Simulation summary

| compound | space group | method | E_form [eV/atom] |
|---|---|---|---|
| Ge6Si5C | No. 156 | DFT (PBEsol) | 0.23 |